LDA run on AlAsBN [#187], lattice parameters set to AlBNP values finished: calculated lowest direct band-gap energy E_dir = 0.481 eV
GW (G₀W₀@PBE) run on AlInN₄Sc₂ [#10], (001) plane strained biaxially by -1.5%, remaining dimensions unchanged finished: calculated lowest direct band-gap energy E_dir = 2.624 eV
HSE06@PBE run on ordered Hf₀.₇₅Zr₀.₂₅O₂ [#38], sheared by +1.12% between the [010] and [100] axes finished: calculated lowest direct band-gap energy E_dir = 6.414 eV
HSE06@PBE run on wurtzite aluminum phosphide, (0001) plane strained biaxially by +2%, remaining dimensions unchanged finished: calculated lowest direct band-gap energy E_dir = 2.890 eV; vs observed: unstrained AlP (cubic, F-43m): smallest direct gap 3.6 eV (4.2 K, at Γ point)